Computed values

| Compound | Space group | Method | Result |
|---|---|---|---|
| In<sub>4</sub>AsSe<sub>3</sub> | #139 | r²SCAN+rVV10 | magnetic moment per atom 0.00 μB/atom |
| Li<sub>2</sub>SnSiS<sub>4</sub> | #121 | an optimally tuned hybrid with spin-orbit coupling | calculated bandgap 2.62 eV |
| MgGa<sub>2</sub>SnN<sub>4</sub> | #31 | G0W0 with spin-orbit coupling | calculated bandgap 2.87 eV |
| Ba3Al3N5 | P-1 | r²SCAN | lattice contribution to the thermal conductivity along a at 300 K (Boltzmann transport, r2SCAN functional) 4.00 W/m·K; κ<sub>L</sub> along b at 300 K (r2SCAN, phonon BTE) 4.46 W/m·K; c-axis lattice thermal conductivity at 300 K from the Boltzmann transport equation with r2SCAN 4.78 W/m·K; r2SCAN BTE mean free path Λ<sub>50</sub> at 50% thermal conductivity accumulation at 300 K 60.8 nm; average lattice thermal conductivity κ<sub>L</sub> at 300 K without isotope scattering (Boltzmann transport equation, r2SCAN) 4.37 W/m·K; 4-phonon to total scattering rate ratio for heat-carrying modes (phonon BTE, r2SCAN, 300 K) 4.9 % |
| Ca2Ta2O7 | Fd-3m | r²SCAN | calculated density 6.48 g/cm^3; energy above the lowest-energy combination of other phases 15 meV/atom; cohesive energy 6.95 eV atom⁻¹ |
| Ca<sub>2</sub>HfN<sub>2</sub> | #164 | r²SCAN+rVV10 | formation energy per atom -1.43 eV atom⁻¹ |
| TlHPO<sub>3</sub> | #14 | r²SCAN+rVV10 | bulk modulus B 26 GPa |
| Li<sub>2</sub>CaGeO<sub>4</sub> | #121 | r²SCAN | largest principal value of the r2SCAN BTE lattice thermal conductivity tensor at 300 K 8.68 W/m·K |